{"formula": "RbMgAs", "sg": "P63/mmc", "xc": "r2SCAN+rVV10", "cell volume per atom [Å^3/atom]": 31.4}
{"formula": "Ac2Cu2O5", "sg": "Pmmm", "xc": "DFT-r2SCAN", "magnetization M [μB/atom]": 0.00}
{"formula": "SnTaO2F3", "sg": "P21/m", "case": "no spin", "xc": "r2SCAN+rVV10", "density ρ [g/cm^3]": 5.99, "cohesive energy (E_coh) [eV atom⁻¹]": 5.72}
{"formula": "TaCo2Ir", "sg": "P4/mmm", "xc": "DFT-r2SCAN", "cell volume per atom [Å^3/atom]": 13.0}
{"formula": "BaHfF6", "sg": "P-31c", "xc": "DFT-HSE06", "magnetization M [μB/atom]": 0.00}
{"formula": "ThUO2N2", "sg": "R-3m", "xc": "DFT-r2SCAN", "density ρ [g/cm^3]": 10.93, "cohesive energy (E_coh) [eV atom⁻¹]": 7.20}
{"formula": "Cs2Te5", "sg": "Cmcm", "xc": "DFT-r2SCAN", "cell volume per atom [Å^3/atom]": 43.6}
{"formula": "RhO(OH)", "sg": "Pmn21", "xc": "DFT-PBEsol", "calculated Eg (direct) [eV]": 1.34}
{"formula": "ZnIn2S4", "sg": "I-42d", "xc": "r2SCAN+rVV10", "density ρ [g/cm^3]": 4.46, "signed distance to the hull of all other phases (positive above) [meV atom⁻¹]": 66, "cohesive energy (E_coh) [eV atom⁻¹]": 3.53, "experimental value": "ZnIn2S4 ((III)a layered polytype, R3m): density 4.42 g/cm³"}
{"formula": "Cs2BaGe4", "sg": "P3m1", "xc": "DFT-HSE06", "calculated Eg (direct) [eV]": 1.06}
{"formula": "Ni2MnSe2", "sg": "Immm", "xc": "DFT-r2SCAN", "ΔHf [eV atom⁻¹]": -0.19}
{"formula": "Na3Mn5Si8O24", "sg": "C2/m", "xc": "r2SCAN+U+rVV10", "cell volume per atom [Å^3/atom]": 11.3}
{"formula": "B2 ScCd (211)", "sg": "Pm-3m", "xc": "DFT-r2SCAN", "surface energy γ [J/m²]": 1.33}
{"formula": "La3SmAl2", "sg": "P21/m", "xc": "the free ion's multiplets", "effective paramagnetic moment μ_eff of the isolated f-electron ion at 300 K [μ_B]": 1.6}
{"formula": "TiSi2S4Cl3", "sg": "Imma", "xc": "r2SCAN+rVV10", "magnetization M [μB/atom]": 0.00}
{"formula": "LiFeVO4", "sg": "Cmcm", "xc": "DFT-r2SCAN", "largest local moment [μ_B]": 3.34, "net magnetization [T]": 0.00, "lowest energy among non-FM spin configurations, referenced to FM [meV per magnetic atom]": -9}